Computed values

Calculations on an extra Ga atom in amorphous silicon oxycarbide with 9% C and no H (charge +1, Fermi level at mid-gap, mean over cells' lowest sites) with r2SCAN+rVV10 on r2SCAN geometries (remark: not checked against measurements; the glass is a bond-switching model) yield an insertion energy relative to bulk Ga of 0.89 eV and an insertion energy relative to an isolated Ga atom of -2.14 eV.
Calculations on gaseous CH2NHMe⁻ (anion of: methylaminomethyl radical) with ωB97M-V//ωB97X-D3(BJ) (remark: more diffuse functions might bind the anion more; the ion is at best metastable) yield a multiplicity of the electronic ground state of 1.
With ωB97X-D3(BJ), we obtain for gaseous Ni(PH3)⁻ (doublet, anion of: (phosphine)nickel) a Hirshfeld charge on Ni of -0.76 e, a sum of Hirshfeld atomic charges over the phosphine ligand of -0.24 e, a Hirshfeld atomic spin population of nickel of 1.02 and a PH3 ligand spin population (Hirshfeld) of -0.02.
Calculations on CHCHC* → CHC* + CH* on Si-terminated PtSi(011) (b < a < c) with harmonic transition-state theory on rev-vdW-DF2 (remark: this method missed its lab check on barriers) yield a log10(k_1/s⁻¹), forward step, T = 200 °C of -7.2, a log10(k_1/s⁻¹), forward step, T = 300 °C of -3.4 and a log10(k_1/s⁻¹), forward step, T = 400 °C of -0.8.
With optB86b-vdW on r2SCAN geometries, we obtain for a copper interstitial (Cuᵢ) in N6 Ta5 (space group P6₃/mcm, No. 193) (remark: not checked against measurements) an E_sol(Cu) vs. bulk Cu of 2.61 eV.
Calculations on a nitrogen vacancy defect (Vac_N) in wurtzite GaN (space group P6₃mc, No. 186) (total spin moment of 1 μB in the +2 charge state and 0 μB in the +1 charge state) with HSE (remark: one charge is never the lowest (negative U)) yield a configuration coordinate displacement ΔQ for the +2/+1 transition of 3.50 amu^½ Å and a maximum atomic displacement between charge states +2 and +1 of 0.22 Å.
With rev-vdW-DF2 with HSE06 band edges, we obtain for an antimony dopant on a cerium site (Sb_Ce) in ceria (CeO₂) (atoms exchanged with reservoirs of the pure elements) (remark: not checked against measurements) an E_form (E_F at midgap) of 7.32 eV and a q minimizing the formation energy E_f(q) at E_F = E_g/2 above the VBM of 1 e.
With ωB97M-V//ωB97X-D3(BJ), we obtain for gaseous MoMeF3⁻ (anion of: trifluoro(methyl)molybdenum) a multiplicity of the electronic ground state of 4.
Calculations on the reaction O-H* + MoO2Cl2 → O-MoO2Cl* + HCl at a full inhibitor layer of tris(dimethylamino)(methyl)silane (bound by SiMe(NMe2)3 + H* → SiC5H15N2* + C2H7N; 1.4 per nm²) on OH-terminated amorphous SiO₂ (4.1 OH nm⁻²) (1.45 nm² periodic slab model) with HSE06-D3(BJ)//r2SCAN+rVV10 (remark: not checked against measurements; one patch of a glass that a learned potential made; the slab has a lower form) yield a transition-state level, with the zero of energy at the separated reactants of -0.01 eV, an activation energy from the adsorbed state of 0.70 eV, a reaction energy to the adsorbed products, relative to the separated reactants of -0.09 eV and a net reaction energy with reactants and products at infinite separation of -0.10 eV.
Calculations on La7 Rh3 (space group P6₃mc, No. 186) (r2SCAN-relaxed structure) with LAK yield a mean Fermi velocity v_F of 2.23 ×10⁵ m/s.
Calculations on a Cl atom (bonded to 2 In of the surface) of reacted SiMe3Cl (split into C3H9Si (on O) and Cl (on In)) on (111)-oriented bixbyite In₂O₃ with a bare surface (coverage 0.56 × 10¹⁴ cm⁻²) with r2SCAN+rVV10 (remark: other products may be lower) yield a closest Cl–In contact distance to the surface of 2.67 Å, a longest adsorbate–surface Cl–In bond of 2.70 Å and a vertical offset Δz from the highest non-H atom of the pre-adsorption surface of 0.9 Å.
With rev-vdW-DF2, we obtain for the sublimation of ZnCl₂ (structure: layered, space group: P42/nmc, formula units per primitive cell: 2) (remark: this method missed its lab check on differences between like compounds) a ΔZPVE (solid → vapor) of -2.5 kJ/mol.
With harmonic transition-state theory on r2SCAN+rVV10//rev-vdW-DF2, we obtain for the conversion of surface-bound Zn(C₂H₅)₂F and RuF₄ into surface-bound Ru(C₂H₅)F₄ and Zn(C₂H₅)F on Ru(0001) (remark: the same calculation in rev-vdW-DF2 missed its lab check on barriers; only an estimate, as no saddle converged) a log10 of the site-normalized forward rate constant in s⁻¹ at unit coverages, 200 °C of 3.9, a log10 of the site-normalized forward rate constant in s⁻¹ at unit coverages, 300 °C of 5.4, a log10 of the site-normalized forward rate constant in s⁻¹ at unit coverages, 400 °C of 6.5 and a common logarithm of the rate constant of the back reaction in s⁻¹ per site, at 300 °C and unit coverages of 3.9.
Calculations on Cl₂ on clean monoclinic ZrO₂(1̄11) (coverage 0.75 per nm², reacted: split into Cl (on O) and Cl (on Zr), 1 Cl-Cl bond opened) with RPBE-D3//r2SCAN+rVV10 (remark: not checked against measurements; other products may be lower) yield an adsorption energy with surface reaction, referenced to the gas-phase molecule (exothermic negative) of -0.98 eV.
Calculations on the vacancy-mediated Si self-diffusion jump in Lu1 Si1 (space group Cmcm, No. 63) (jump vector (0, 0.16, -0.5) in fractional coordinates, jump length 2.47 Å) with r2SCAN + a wind-force scattering model (remark: this method missed its lab check; its sign is often wrong in transition metals) yield a wind effective charge–resistivity product K for current along the hop direction (negative if the atom is pushed with the electrons) of 87 micro-ohm cm, a wind effective valence–resistivity product K for current parallel to b (negative for momentum transfer that pushes the atom along the electron flow) of 172 micro-ohm cm and an electron-wind coefficient K = Z*_wind ρ for current along c (negative for a push along the electron flow) of 25 micro-ohm cm.
Calculations on Ge on S's site in free-standing monolayer 1T-HfS2 with r2SCAN+rVV10 (remark: a shallow level, mostly set by the cell's size; depends on the cell's size; such values missed their lab check) yield a transition level ε(2+/+) measured from the VBM of 1.04 eV, a transition level ε(2+/+) measured down from the CBM of 0.58 eV and a (+2/+1) charge transition level relative to the vacuum level of -5.67 eV.